formula  symmetry  system  method  remark  result  expt.
Ge3C  R3m  -  r2SCAN meta-GGA  -  lattice constant a 3.628 Å; lattice constant c 18.15 Å  -
MoS2  -  sheet  HSE06 hybrid DFT  -  computed band gap 2.4 eV  -
LuNi2B2C  I4/mmm  (100) surface, 3.4 Å film  r2SCAN meta-GGA  -  work function 4.6 eV  -
WGeSi  I4mm  -  r2SCAN+SOC  doubtful: it includes the strain energy of another functional's geometry  formation energy 0.0 eV/atom  -
Si3C  Imm2  -  DFT (PBEsol)  -  density of states within about 0.2 eV of the Fermi level 0.147 states/eV per atom  -
ordered In0.4Ga0.2Al0.4P(010) slab  Cm  4.0 Å slab  PET-OMat-S (machine-learned potential)  -  surface energy 0.6 J/m2  -
AgAu3Pd2(010) slab  C2/m  12.8 Å slab  r2SCAN meta-GGA  doubtful  density of states within about 0.2 eV of the Fermi level 0.365 states/eV per atom  -
S  P3221  Bi substituting for S, 1 in 27  HSE06@PBE  doubtful  computed widest gap near the Fermi level 1.415 eV  undoped S (Fddd): band gap 2.5 eV
rutile GeO2(001) slab  -  5.8 Å slab  DFT (PBEsol)  -  surface energy 1.5 J/m2  -
SnTiSi2O8  Immm  B_{Si}, 1/6 substitution  DFT (PBE)  -  lattice constant a 5.950 Å; lattice constant b 6.313 Å; lattice constant c 6.435 Å; mean distance from the doped site to its 6 nearest neighbours 1.934 Å; change in volume per atom 2.573 %  -
AgW3  Pm-3m  neutral H_{i}, 32 atoms/cell  DFT (PBEsol)  -  largest shift of a host atom 0.052 Å  -
Al2ScYO6  R32  -  RPBE  -  hole mass (harmonic mean over directions) 0.971 m_e  -